We ran r2SCAN on NbW4Mo (C2/m) (+1.5% uniaxial strain along [010]) and found that its DOS within ~0.2 eV of E$_F$ is 0.375 states/eV per atom, its total energy per atom referenced to zero strain is 3.734 meV/atom and its uniaxial stress (tension positive) is 4.891 GPa.